Simulation summary

Formula, Space group, Case, Theory, Remark, Result, measured
Ti4Hf2C3N3, Cm, -, rVV10, -, DOS near E_F (about ±0.4 eV) 0.314 states/eV per atom, -
CoMgTe4, P2_1/c, -, DFT (PBE), -, DOS near E_F (about ±0.4 eV) 0.362 states/eV per atom; spin polarisation of the electronic states near the Fermi level 35.80 %; maximum site-projected spin moment 0.846 Bohr magnetons, -
V2LiO4, Fd-3m, -, DFT (LDA), -, DOS near E_F (about ±0.4 eV) 0.698 states/eV per atom; spin polarisation of the electronic states near the Fermi level 46.23 %; maximum site-projected spin moment 0.780 Bohr magnetons, -
H3Cu2O3Br, R-3m, cell parameters taken from H3Cu2O3Cl, DFT (r2SCAN), -, DOS near E_F (about ±0.4 eV) 0.421 states/eV per atom, -
Sn3Ag5Au4, P3m1, -, DFT (LDA), -, DOS near E_F (about ±0.4 eV) 0.230 states/eV per atom, -
Cd3S2Te, C2/m, -, DFT (PBE), -, DOS near E_F (about ±0.4 eV) 0.140 states/eV per atom, -
Co7Ti4Ge6, Im-3m, -, DFT (LDA), doubtful, DOS near E_F (about ±0.4 eV) 0.595 states/eV per atom, -
anti-Th3P4-type La4Sb3, -, -, DFT (PBEsol), -, DOS near E_F (about ±0.4 eV) 0.906 states/eV per atom, -
W3N8, Cmmm, cell parameters taken from W3O8, DFT (PBE), -, DOS near E_F (about ±0.4 eV) 0.720 states/eV per atom, -
In3CuAg2Au9, P3m1, -, DFT (r2SCAN), -, DOS near E_F (about ±0.4 eV) 0.306 states/eV per atom, -
AlMn2V, P4_2/mmc, -, DFT (LDA), doubtful, DOS near E_F (about ±0.4 eV) 0.817 states/eV per atom; maximum site-projected spin moment 1.195 Bohr magnetons, "AlMn2V (L21, Fm-3m): ordered moment 1.5 μB (for Mn, 298 K, neutron powder diffraction)"
W2ReO9, P-3m1, -2% axial strain in the [11-20] direction, DFT (PBE), -, DOS near E_F (about ±0.4 eV) 0.140 states/eV per atom; ΔE vs. the undeformed cell 3.890 meV per atom; stress along the uniaxial loading direction (positive for tension) -4.419 GPa, -
VZrSe4, Pc, -, DFT (LDA), -, DOS near E_F (about ±0.4 eV) 0.386 states/eV per atom; spin polarisation of the electronic states near the Fermi level 69.87 %; maximum site-projected spin moment 1.465 Bohr magnetons, -
ScAuTe2, P-6m2, at a pressure of 2 GPa, DFT (PBE), -, DOS near E_F (about ±0.4 eV) 0.420 states/eV per atom, -
Ga3N2P, P6_3mc, -, AM05, -, DOS near E_F (about ±0.4 eV) 0.064 states/eV per atom, -
W2HfSnSe8, C2/m, -, DFT (PBE), -, DOS near E_F (about ±0.4 eV) 0.479 states/eV per atom, -
Co7PtPd6, P4/mmm, at 4 GPa, WC, -, DOS near E_F (about ±0.4 eV) 1.190 states/eV per atom; spin polarisation of the electronic states near the Fermi level -69.61 %; maximum site-projected spin moment 1.889 Bohr magnetons, -
FeI2, P-3m1, +2% uniaxial strain along [11-20], r2SCAN+rVV10, -, DOS near E_F (about ±0.4 eV) 0.764 states/eV per atom; maximum site-projected spin moment 3.510 Bohr magnetons; ΔE vs. the undeformed cell 2.050 meV per atom; stress along the uniaxial loading direction (positive for tension) 1.052 GPa, "unstrained FeI2 (CdI2 type, P-3m1): ordered moment 3.7 μB (for Fe)"
Ni6PtCoSi8, Pm, -, DFT (r2SCAN), -, DOS near E_F (about ±0.4 eV) 0.260 states/eV per atom, -
CoPt3Si8, Cmmm, +3% uniaxial strain along [001], DFT (PBE), -, DOS near E_F (about ±0.4 eV) 0.207 states/eV per atom; stress along the uniaxial loading direction (positive for tension) 3.431 GPa, -
W3TaS7Se, P3m1, on the lattice of W3VS7Se, DFT (LDA), -, DOS near E_F (about ±0.4 eV) 0.181 states/eV per atom, -
Co7Mo3Ti3, R3m, "under biaxial strain of +1.5% in the (11-20) plane, other dimensions fixed", DFT (PBEsol), -, DOS near E_F (about ±0.4 eV) 1.260 states/eV per atom; half-trace of the in-plane stress tensor (compression negative) 8.028 GPa, -
Na5In3O4, Pmm2, -0.5% axial strain in the [010] direction, revPBE, doubtful, DOS near E_F (about ±0.4 eV) 0.124 states/eV per atom, -
Ti3ZrSi8, Cm, -, DFT (PBEsol), -, DOS near E_F (about ±0.4 eV) 0.279 states/eV per atom, -